First-principles data

We ran HSE on the (100) surface of IrB (Cmcm) (8.1 Å film) and found that its work function φ is 5.0 eV.
We ran r2SCAN+rVV10 on the (10-11) surface of BaFe₂H₆ (P6/mmm) (9.2 Å film) and found that its work function φ is 3.6 eV.
When the (100) surface of GdCu2Ge2 (I4/mmm) (4.0 Å film) is calculated with r²SCAN, the work function φ is 4.2 eV.
When the (100) surface of PtPdZn₄ (C2/m) (4.1 Å film) is calculated with HISS (remark: doubtful), the work function φ is 3.4 eV.